compound	symmetry	case	theory	result
monoclinic ordered In₀.₇₅Ga₀.₂₅N	Cm, monoclinic	N_Ga, in equilibrium with the phases into which the crystal would decompose	r2SCAN with HSE06 band edges	formation energy with Fermi level at valence band top (charge +2) 4.18 eV; formation energy with Fermi level at valence band top (charge +1) 5.16 eV; formation energy with Fermi level at valence band top (charge 0) 6.16 eV
rhombohedral calcium zirconium oxide Ca₂Zr₇O₁₆	R3̄, rhombohedral	(0001)-oriented surface, terminated by 3 O over 3 Zr	DFT-r2SCAN	outer atoms move out from slab middle (O) -0.01 Å